DFT results

| Crystal | Space group | Case | Method | Result |
|---|---|---|---|---|
| selenium monosulfide | P1, triclinic | Cl substituting for Se (site 1 of 3), 1 of 12 replaced | rVV10 | a 4.307 angstrom; cell length b 4.160 angstrom; unit cell dimension c 9.718 angstrom; average distance from the dopant site to its 2 nearest neighbors 2.720 angstrom; per-atom volume change ΔV/V0 1.016 % |
| TiMo | Pmmn | - | r2SCAN | a 3.161 angstrom; cell length b 4.469 angstrom; unit cell dimension c 9.111 angstrom |
| Rb2CaNiF6 | Fm-3m | - | r2SCAN | a 8.492 angstrom |
| RhCo2NiAl4 | R-3m | Pb substituting for Al (8-fold site), 3.57% Pb | r2SCAN | a 4.113 angstrom; unit cell dimension c 20.18 angstrom; average distance from the dopant site to its 8 nearest neighbors 2.612 angstrom; per-atom volume change ΔV/V0 1.773 % |